Computed values

TASK predicts that InBiS3 (space group #36) has a hole effective mass m_h* harmonically averaged over directions of 0.891 m_e.